EAM (force field) gives tetragonal AlNi (P4/mmm, no. 123) (in the TiAl lattice) (remark: without LO-TO splitting) a highest optical phonon frequency at Γ of 162 cm⁻¹.